Within RPBE at r²SCAN's lattice, the complex formed by interstitial H and a vacancy on the Hf sublattice (H(i)–V(Hf)) in ferroelectric orthorhombic HfO2 (charge -1, C1 symmetry, local vibrational mode: the 2nd highest of 3, a bend or wag of H across its bond to O) is found to have a harmonic frequency of 1036 cm^-1.
Within PBEsol, the band of the O-C stretch of CH3 bonded to O (mixed with the bend of CH bonded to two C and Hf; 2 modes per cell) at the reacting site after the step O-H* + Hf(MeCp)2Me(OMe) → O-Hf(MeCp)2(OMe)* + CH4 on low-cristobalite SiO2(101) (single-silanol coverage: 4.9 nm⁻²) (1.6 nm² supercell) (remark: such values missed their lab check in r2SCAN+rVV10; another conformer than in r2SCAN+rVV10; the product may have lower forms) is found to have a harmonic band position averaged over modes with intensities as weights of 1057 cm^-1.
Within PBEsol, the band of the rock of CH2 bonded to C and Ir (mixed with the skeletal bend at C bonded to three C and Ru; twist of CH2 bonded to C and Ir; one mode per cell) at the reacting site after the step Ru(EtCp)2 → C14H17Ru* + H* (Ru(EtCp)2 dissociates at a C-H bond of an ethyl's CH3) on clean Ir(111) (1.0 nm² supercell) (remark: such values missed their lab check in r2SCAN+rVV10; the product may have lower forms) is found to have a harmonic vibrational frequency of 737 cm^-1.
Within r²SCAN+rVV10, a gain peak (mostly the antisymmetric deformation of CH3 bonded to three Mo) in the infrared difference spectrum (after less before, reacting groups only, field normal to the surface, 20 cm-1 line width) of the step NMe2* → NMe* + CH3* (earlier: NMe2 is adsorbed alone) on clean Mo(110) (1.1 nm² supercell) (remark: such values missed their lab check in r2SCAN+rVV10; the product may have lower forms) is found to have a harmonic vibrational frequency of 1295 cm^-1.
Within PBEsol, the band of the scissor of NH2 bonded to Hf and Si (one mode per cell) at the reacting site before the step N-Hf(NH2)(NEtMe)2* + NH3 → N-Hf(NH2)2(NEtMe)* + HNEtMe (earlier: Hf(NEtMe)4 binds at N-H and loses NEtMe as HNEtMe, then NH3 replaces the grafted group's NEtMe with NH2, releasing HNEtMe) on β-Si3N4(0001) with NH2 and NH coverages of 6.0 and 6.0 nm⁻² (1.5 nm² supercell) (remark: such values missed their lab check in r2SCAN+rVV10) is found to have a harmonic vibrational frequency of 1508 cm^-1.
The band of the symmetric N-H stretch of NH2 bonded to Ge (one mode per cell) at the reacting site after the step NH3(g) → NH2* + H* (at neighbouring atoms of two dimers in one row (bare Ge and bare Ge)) on (2×1) reconstruction of clean Si(001) (2.4 nm² supercell) was studied in PBEsol (remark: the product may have lower forms), where its harmonic vibrational frequency equals 3375 cm^-1.
Within PBEsol, the band of the antisymmetric deformation of CH3 bonded to N (mixed with the antisymmetric deformation of CH3 bonded to C; scissor of CH2 bonded to C and N; 7 modes per cell) at the reacting site after the step Hf(NEtMe)4 → Hf(NEtMe)3* + NEtMe* on unpassivated Ge(100) reconstructed into asymmetric dimers with p(2×2) periodicity (1.3 nm² supercell) (remark: another conformer than in r2SCAN+rVV10; the product may have lower forms) is found to have a harmonic band position averaged over modes with intensities as weights of 1400 cm^-1.
Within rev-vdW-DF2, the band of the bend of OH bonded to Ga and In (one mode per cell) at the reacting site after the step O-H* + Si2Cl6 → O-Si(SiCl3)Cl2* + HCl (SiCl3 = trichlorosilyl) on amorphous InGaZnO4 with 6.9 OH per nm² (1.2 nm² cell) (remark: such values missed their lab check in r2SCAN+rVV10; one small patch, and a learned potential made the glass; the product may have lower forms) is found to have a harmonic vibrational frequency of 959 cm^-1.
The complex formed by a N interstitial and an Al dopant on a Ga site (N(i)–Al(Ga)) in GaN (charge +3, C3v symmetry, local vibrational mode: the 6th highest of 6, shared by the defect's Al and N, 2-fold degenerate, in a phonon gap) was studied in r2SCAN (remark: its lab check passed, but had no case like this), where its harmonic frequency equals 410 cm^-1 and its harmonic vibrational frequency with the defect's ¹⁴N replaced by ¹⁵N equals 408 cm^-1.
Within rev-vdW-DF2, the band of the skeletal bend at N bonded to two C and two Ru (the higher in wavenumber of 2 such; one mode per cell) at the reacting site after the step SiMe3(NMe2) → SiMe3* + NMe2* on O/Ru(0001) at θ = 1/4 ML, hcp hollow sites, (2×2) (1.0 nm² supercell) (remark: such values missed their lab check in r2SCAN+rVV10; the product may have lower forms) is found to have a harmonic vibrational frequency of 530 cm^-1.